Q: What does HISS give for a defect pair of lithium replacing gallium and an oxygen vacancy in monoclinic Ga$_{2}$O$_{3}$ (mean bond lengths 1.84 Å to the 4 O neighbours of the Ga site and 1.91 Å to the 3 Ga neighbours of the O site, net magnetization 1 μB at charge +1 and 0 μB at charge 0) (remark: this method missed its lab check)?
A: The trap level E$_{t}$ − E$_{v}$ (0/+1) is 1.59 eV and the donor ionization energy (0/+1) is 3.80 eV.

Task: estimate the rev-vdW-DF2 on r2SCAN+rVV10 geometries result for the reaction Al-O + HBr → Al-Br + H-O of one molecule with one Al-O bond in a-Al$_{2}$SiO$_{5}$ (bond selected as typical, Al–O distance 1.75 Å, first shell of 4 O for the attacked Al and 3 Al for the leaving O, Al–O–Al angles involving the bond 93°, 146°) (remark: the same calculation in r2SCAN+rVV10 missed its lab check on reaction energies; a learned potential made the glass; other bonds change too; the search is unsure in glasses with a metal; the molecule splits at another bond first).
Answer: energy of the product minus that of the free molecule plus the empty glass 1.32 eV

Task: estimate the HSE06-D3(BJ)//r2SCAN+rVV10 result for the reaction O-SiMeCl2* + NH3 → O-SiMeCl(NH2)* + HCl (co-reactant's ligand exchange; following O-H* + SiMeCl3 → O-SiMeCl2* + HCl; the grafted Si is bonded to one O of the surface) on α-cristobalite SiO2(101) with 4.9 single silanols per nm² (1.63 nm² cell).
Answer: calculated thin-slab band gap including surface states before the reaction 7.64 eV, E$_{HOMO}$ (slab, vs. vacuum, before reaction) -8.87 eV, vacuum-referenced LUMO level of the slab prior to the reaction -1.22 eV, calculated thin-slab E$_{g}$ including surface states after reaction and desorption of any gaseous byproduct 6.90 eV, highest occupied level of the slab relative to the vacuum level after the reaction and removal of any gaseous product -8.12 eV and lowest unoccupied energy level of the product slab with respect to vacuum, without any gaseous by-product -1.22 eV

Task: estimate the TASK result for N on Si's site near the interface of Si3N4 on Si(001) (9.0 Å into the Si from interface 2) (remark: one site in one model; one charge is only metastable; the same calculation in HSE06 missed its lab check).
Answer: (+1/0) charge transition level above the Si VBM -0.19 eV

Task: estimate the PBEsol on r2SCAN geometries result for Y on Re's site in Re [P63/mmc] (remark: not checked against measurements; may not be converged with the cell's size).
Answer: Y defect formation energy (reference: elemental bulk Y) 2.83 eV

Task: estimate the r2SCAN result for a defect pair of tungsten replacing hafnium and the hydrogen interstitial in ordered Hf$_{0.5}$Zr$_{0.5}$O$_{2}$ [Pc] (polar orthorhombic phase, Hf and Zr in alternate (001) planes, charge +1, C1 symmetry, local vibrational mode: the 3rd highest of 3, a bend or wag of H across its bond to O) (remark: may lie within the host's longitudinal optical band).
Answer: harmonic vibrational wavenumber 814 cm-1 and harmonic vibrational frequency with ¹⁸O substituted for ¹⁶O at an O site 0.97 Å from the defect H atom 812 cm-1

Task: estimate the DLPNO-CCSD(T)/CBS//B3LYP-D4 plus ωB97M-V/SMD solvation result for Si–C bond cleavage in the SiC or SiCO cluster model SiF$_{3}$-CH$_{2}$CH$_{2}$SiH$_{3}$ by OH⁻ in aqueous solution (3 additional explicit water molecules, 1 M etchant, associative pathway, not the lowest path found) (remark: this method missed its lab check; rough, as a constrained structure stands in for a saddle).
Answer: ΔG‡ at 25 °C (maximum rise in G from the reactants or any prior minimum) 154.8 kJ/mol

Task: estimate the r2SCAN+rVV10 result for the reaction Ga-O + HCl → Ga-Cl + H-O of one molecule with one Ga-O bond in a-InGaZnO$_{4}$ (for cleavage of one 1.91 Å bond chosen for its low transition- and final-state energies, with attack on Ga bound to 5 O and the leaving O bridging 3 Ga at 125° and 131° to the cleaved bond) (remark: this method missed its lab check on reaction energies; a learned potential made the glass; other bonds change too; the search is unsure in glasses with a metal; the molecule falls apart with no barrier; includes a lasting rearrangement of the glass).
Answer: change in Gibbs free energy on reaction at 1 bar per gaseous species and 25 °C -0.54 eV, change in Gibbs free energy on reaction at 1 bar per gaseous species and 400 °C 0.02 eV and change in Gibbs free energy on reaction at 1 bar per gaseous species and 900 °C 0.75 eV

Task: estimate the r2SCAN+rVV10 on r2SCAN geometries result for an additional Sn atom in phosphosilicate glass (PSG) containing one P atom for every eight Si atoms (in charge state +3, E$_{F}$ = (E$_{VBM}$ + E$_{CBM}$)/2, averaged over the most favourable site per cell) (remark: not checked against measurements; the glass is a bond-switching model; charge or spin leaves the guest in some cells).
Answer: solution energy with respect to elemental bulk Sn 6.16 eV and solution energy relative to a free Sn atom 2.77 eV

Q: What does r2SCAN give for Y on Hf's site near the interface of amorphous HfO2 on amorphous SiO2 (0.1 Å into the amorphous HfO2 from interface 2, at a site bonded to 7 O, Fermi level at the VBM of amorphous HfO2, against hcp Y and hcp Hf) (remark: one site in one model; not checked against measurements)?
A: The formation energy (q = -1) is 2.01 eV.

Q: What does r2SCAN molecular dynamics give for one impact of a neutral 35 eV Ar atom on non-crystalline Al$_{2}$O$_{3}$ with F, in reconstructed form (incident normally, aim point 0.1 Å from the uppermost atom, F, path passing F 1.3 Å above the top at 0.07 Å and Al at the top at 0.98 Å, slab at 0 K, depth is distance below the host's highest atom, negative above it) (remark: one trajectory, not a mean; a learned potential made the glass)?
A: The depth coordinate of the projectile at time 51.5 fs is -1.30 Å, the depth coordinate of the projectile at time 75.9 fs is -0.69 Å, the depth coordinate of the projectile at time 149.3 fs is -0.12 Å, the depth coordinate of the projectile at time 175.1 fs is -0.72 Å, the depth coordinate of the projectile at time 199.8 fs is -1.33 Å and the depth coordinate of the projectile at time 251.7 fs is -2.60 Å.

Q: What does PBEsol ΔSCF on HSE06 geometries give for a Si atom (bonded to 2 O at 1.76 to 1.79 Å, 1 C at 1.81 Å and 1 Si at 2.31 Å; 2.6 Å from the defect's centre; 0.8 Å into the amorphous SiO2 from the interface) at Si on C's site (charge +2; 0.3 Å into the 4H-SiC from the interface) in a stack of SiO$_{2}$/4H-SiC(11-20) (remark: atoms' shifts narrowly missed their lab check; one small model of the interface; includes a wider rearrangement of the stack; atoms move off their sites; the frozen core made Si's shifts 12% too large in test molecules)?
A: The contribution of final-state screening to the silicon 2p XPS shift compared with the same atom without the defect is 0.03 eV.

Task: estimate the LC-ωPBE-D3(BJ)/SMD//B3LYP-D4 result for the Si etch reaction in which OH⁻(aq) accompanied by N(CH$_{3}$)$_{4}$⁺(aq) cleaves the Si-Si bond of the model cluster SiF$_{3}$-SiH$_{3}$ (3 extra explicit H2O, [preassociated etchant] = 1 M, associative mechanism) (remark: this method missed its lab check).
Answer: Gibbs free energy of association of the separated reactants into the reactant complex at 25 °C 28.6 kJ/mol, ΔG of the first intermediate (adduct) vs. separated reactants at 25 °C -75.0 kJ/mol, ΔG$_{TS2}$ (Si-Si breaking, T = 25 °C, relative to the free reactants) 19.0 kJ/mol, relative Gibbs energy ΔG of INT2 (bond cleaved, incoming group bound to the central atom, 25 °C, separated reactants as zero) -3.9 kJ/mol, Gibbs energy ΔG of transition state 3 (involving 2 hydrogen transfers) at 25 °C referenced to the reactants at infinite separation 0.9 kJ/mol and Gibbs energy ΔG of the post-reactive complex relative to the reactants at infinite separation (25 °C) -177.8 kJ/mol

Q: What does RPBE give for Al GB diffusion, Σ5 (001) twist boundary in fcc Ir (remark: the same calculation in r2SCAN missed its lab check)?
A: The segregation energy, E$_{seg}$, with respect to the most stable bulk site in Ir (negative for attraction) is -0.21 eV.

Task: estimate the RPBE result for cubic strontium fluoride (SrF$_{2}$) [Fm-3m] (CaF2-type, under pure shear stress on (111) along [11-2]).
Answer: τ$_{true}$(γ = 1.4%) 0.44 GPa, τ$_{true}$(γ = 3.5%) 1.07 GPa, τ$_{true}$(γ = 7%) 2.12 GPa, τ$_{true}$(γ = 10.5%) 3.11 GPa, τ$_{true}$(γ = 14%) 4.04 GPa and τ$_{true}$(γ = 17.5%) 4.85 GPa

Task: estimate the r2SCAN result for Ce-doped polar orthorhombic HfO$_{2}$ (Pca2₁) with Ce on 12.5% of cation sites (film orientation (001), +2% biaxial strain, Hf$_{28}$Ce$_{4}$O$_{64}$ simulation cell, one quasi-random structure) (remark: not checked against measurements).
Answer: calculated bandgap (counting any defect levels) 2.16 eV

Task: estimate the HSE06+D3(BJ) result for the (V_O + H) complex near the interface of an amorphous Al$_{2}$O$_{3}$ layer on SnO(001) (within non-crystalline Al$_{2}$O$_{3}$, 1.1 Å from interface no. 1) (remark: one site in one model; this method missed its lab check).
Answer: a$_{iso}$ (27Al, atom with the most spin, q = 0) 939.5 MHz

Q: What does r2SCAN give for the bound C–vacancy pair, with the vacancy on the Nb site, in hexagonal niobium silicide (NbSi$_{2}$) [P6$_{2}$22] (remark: not checked against measurements)?
A: The log10 of the vacancy concentration per host atom required to trap 50% of the C at 100 °C is -15.2, the log10 of the vacancy concentration per host atom required to trap 50% of the C at 400 °C is -8.9 and the log10 of the vacancy concentration per host atom required to trap 50% of the C at 800 °C is -5.9.

Task: estimate the PBEsol result for the band of the N-H stretch of hydrogen-bonded NH2 bonded to Hf and Si (one mode per cell) at the reacting site after the step N-H* + HfCl4 → N-HfCl3* + HCl on (10-10)-oriented β-Si$_{3}$N$_{4}$ with 4.5 NH$_{2}$ and 4.5 NH surface species per nm² (lateral cell size 1.3 nm²) (remark: not checked against measurements; the product may have lower forms).
Answer: per-cell infrared absorption intensity for light polarized normal to the surface 0.3 km/mol

Q: What does r2SCAN+rVV10 give for the reaction Si-N + HCl → Si-Cl + H-N of one molecule with one Si-N bond in a-Si$_{4}$O$_{5}$N$_{2}$ (reacted structure, one 1.73 Å bond chosen as representative, attacked Si (2 O, 2 N), leaving N (3 Si, at 107° and 129° to the bond)) (remark: a learned potential made the glass; the attacked bond doesn't fully break)?
A: The Bader effective charge of the Si being attacked is 3.14 e, the q$_{Bader}$(leaving N) is -2.06 e, the QTAIM charge of the molecule's Cl atom is -0.75 e and the Bader charge q(H) of the transferred atom is 0.49 e.

Task: estimate the PBEsol on HSE06 geometries result for a defect pair of a sulfur substitutional and a tellurium substitutional in Si-I (charge +1, spin 1/2, about Cs symmetry, nucleus: S with 3 Si at 2.29 to 2.31 Å, part of the defect, 2.31 Å from the atom with the most spin) (remark: probably depends on the cell's size; sensitive to the k-mesh; the isotropic part lacks core polarization).
Answer: ³³S Fermi contact hyperfine coupling 105 MHz and uniaxial hyperfine constant (A∥ − a)/2 of sulfur-33 1.24 MHz

Q: What does r2SCAN+rVV10 give for a 4-atom Ni cluster on Pt(111) (unreacted with the surface) (remark: this method missed its lab check)?
A: The energy of the heaped or upright form relative to the flat-lying form is 0.90 eV.

Task: estimate the r2SCAN+rVV10//rev-vdW-DF2 result for Al(CH3CH(CH2)CH3)2(iPr-amd) adsorbed on Al-terminated Ni2Al3(10-11) (iPr-amd: N,N'-diisopropylacetamidinate) (remark: the same calculation in rev-vdW-DF2 missed its lab check; some starts fell apart, so it may be short-lived).
Answer: E$_{ad}$ (negative = bound) -1.75 eV and ΔE$_{f}$ [Al(s), CH$_{4}$(g), NH$_{3}$(g), H$_{2}$(g) reference] 10.26 eV

Task: estimate the binary-encounter-Bethe (BEB) theory on G0W0 levels//ωB97X-D3(BJ) result for gaseous ZrMe(OMe) (name: methoxo(methyl)zirconium) (remark: not checked against measurements; a ground state's spin is unsure).
Answer: peak electron-impact total ionization cross section (TICS) 14.9 Å² and electron energy at which the ionization cross section peaks 67 eV

Task: estimate the HSE06 result for a defect pair of scandium replacing hafnium and tungsten replacing hafnium in baddeleyite-type HfO$_{2}$ (charge 0, spin 1/2, about C1 symmetry, nucleus: W with 7 O at 1.90 to 2.22 Å, part of the defect and with the most spin).
Answer: integrated spin magnetization in the atom's Voronoi volume 0.763 electrons, integrated s spin density inside the atomic PAW sphere 0.042 electrons, p contribution to the site's PAW-sphere spin magnetisation 0.003 electrons, d-projected spin magnetization within the atom's PAW sphere 0.739 electrons and atomic f spin population ρ$_{f}$ (PAW sphere) 0.001 electrons

Task: estimate the r2SCAN result for Br trapped at a vacancy of Al in Ni3Al [Pm-3m] (Br next to 12 Ni) (remark: run without spin, though r2SCAN would give the crystal moments).
Answer: energy quantum of the softest of the three localised bromine vibrations with the host held fixed 11 meV, Br LVM energy (middle of 3 modes, fixed host) 11 meV and highest of the three localised-mode energies of bromine (frozen host) 11 meV

Task: estimate the PBE0-D3(BJ)//ωB97X-D3(BJ) result for the gas-phase dissociative ionization e⁻ + Hf(NMe2)2(OH) → Hf(NMe2)(OH) + NMe2⁺ (rearranged) + 2 e⁻ (remark: not checked against measurements).
Answer: thermochemical threshold E$_{th}$(0 K) 9.66 eV

Task: estimate the rev-vdW-DF2 result for Rh in place of one Si atom 0.4 Å below the Si-terminated TaSi2(10-12) surface (remark: this method missed its lab check on pure metals).
Answer: substitution energy E$_{sub}$ (Rh on the Si site, elemental solid reference states) 0.76 eV and energy of segregation from the corresponding site 4.2 Å deep to this site (negative if favorable) -0.38 eV

Q: What does optB86b-vdW on r2SCAN geometries give for lanthanum replacing niobium in tetragonal niobium nitride (Nb$_{4}$N$_{3}$) [I4/mmm] (energetically preferred site among the inequivalent ones) (remark: not checked against measurements)?
A: The La impurity formation energy, referenced to bulk La and bulk Nb is 1.69 eV.

Task: estimate the RPBE result for the •Si≡Si3 defect near the HfO$_{2}$/Si(001) interface (0.6 Å into the Si from interface 1, the upper (001) face of Si against HfO2, total charge 0, reaction: Si• + HCl → Si-Cl + H) (remark: one path at one site in one model; the bonds that change differ from those named; the released atom ends up bonded, not free; not checked against measurements).
Answer: reaction energy (negative = exothermic) -1.21 eV

Task: estimate the result of a mean-field microkinetic model on optB88-vdW//rev-vdW-DF2 (worse than guessing on published processes) for cobalt thermal ALD on the Co(0001) surface by alternating Co(CH$_{2}$CHCH$_{2}$)(CO)$_{3}$ and O$_{2}$ pulses (doses: 10 Pa for 2 s then 100 Pa for 10 s, with 5 s purges) (remark: this model missed its lab check; the growth of metal is probably false, as such processes give oxides; the model has no sink for the precursor's carbon, so any that stays limits growth; no sign that the precursor is stable; saturation is unsure, as dense layers rebuild the surface).
Answer: ALD window upper limit (scan range 50–400 °C) 400 °C

Task: estimate the HISS result for near-interfacial V_O defect with one F atom added, a-ZrO$_{2}$ on a-Al$_{2}$O$_{3}$ (within non-crystalline Al$_{2}$O$_{3}$, 0.1 Å from interface no. 1) (remark: one site in one model; includes a wider rearrangement of the stack; a lower structure may be missing; not checked against measurements).
Answer: binding energy with respect to atomic F (positive = exothermic binding), q = +2 → +2 3.01 eV, energy gain on capture of a free F atom (positive if bound), Fermi level at the a-ZrO$_{2}$ valence band maximum 3.65 eV and binding energy with respect to atomic F (positive = exothermic binding) at E$_{F}$ = E$_{V}$ + E$_{g}$/2 of amorphous ZrO$_{2}$ 4.91 eV